Simulation summary

When the reaction Cu(dmap)2* → Cu(dmap)* + dmap* on Cu(111) (dmap: 1-dimethylamino-2-propoxide) is calculated with rev-vdW-DF2 (remark: the saddle has no imaginary mode on a rigid slab), the length of the breaking Cu-O bond in the transition state is 2.57 Å, the Q_ads^TS (Bader, net) is -0.61 e and the ZPE correction to Ea,fwd is 0.00 eV.
When the reaction Cu(P(CH3)3)(acac)* → Cu(P(CH3)3)* + acac* on Al-terminated θ-CuAl2(001) (acac: acetylacetonate) is calculated with rev-vdW-DF2 (remark: the barrier may be too low, as DFT didn't follow the whole path), the length of the breaking Cu-O bond in the transition state is 2.78 Å, the TS imaginary mode frequency with a frozen slab (absolute value) is 64 cm⁻¹, the Q_ads^TS (Bader, net) is -2.82 e and the ZPE correction to Ea,fwd is -0.01 eV.